formula & symmetry & system & functional & electron affinity [eV] \\
\hline
KRuO$_3$ & #14 & (010)-oriented surface, 8.2 Å thick film & HSE06 & 3.2 \\